1. Ti2NbAl3 (space group P-3m1), (11-20) surface, 9.0 Å film: DFT-r2SCAN (remark: doubtful: it includes the strain energy of another functional's geometry) surface energy per unit area 1.74 J/m^2